Simulation summary

## alpha-gallium(III) nitride, H<sub>i</sub> center, in the q = +1 charge state
r2SCAN results
remark: such values missed their lab check, which had only other elements
initial-state Ga 2p binding-energy shift from the perfect crystal (one atom 1.9 Å from the defect's centre): 1.31 eV
initial-state Ga 2p binding-energy shift from the perfect crystal (mean over 3 atoms 2.4 Å from the defect's centre): 0.42 eV
initial-state Ga 2p binding-energy shift from the perfect crystal (one atom 3.4 Å from the defect's centre): 0.37 eV
initial-state Ga 2p binding-energy shift from the perfect crystal (mean over 2 atoms 4.3 Å from the defect's centre): 0.55 eV

## zinc-blende gallium(III) arsenide, B<sub>Ga</sub> center, in the q = 0 charge state
r2SCAN results
remark: such values missed their lab check, which had only other elements; one k-point can split like atoms by about 0.3 eV
initial-state Ga 2p binding-energy shift from the perfect crystal (mean over 11 atoms 3.9 Å from the defect's centre): 0.06 eV

## β-gallia, Ge<sub>Ga</sub>-C<sub>O</sub>, net charge -1, O and Ga sites with O–Ga bond lengths of 1.87–2.07 Å (×4) and 1.84–1.87 Å (×4) respectively
r2SCAN results
remark: such values missed their lab check, which had only other elements
initial-state Ga 2p binding-energy shift from the perfect crystal (one atom 2.5 Å from the defect's centre): -0.83 eV
initial-state Ga 2p binding-energy shift from the perfect crystal (mean over 2 atoms 2.6 Å from the defect's centre): -0.91 eV
initial-state Ga 2p binding-energy shift from the perfect crystal (one atom 3.2 Å from the defect's centre): -0.15 eV